Calculated properties

Be4IrIn (F-43m) | MS2 | calculated band gap Eg: 0.15 eV
tetragonal AuCu2Zn (I-4m2) | LAK | density of states within about 0.2 eV of the Fermi energy: 0.281 states/eV per atom | mean carrier speed at the Fermi energy: 12.02 10⁵ m/s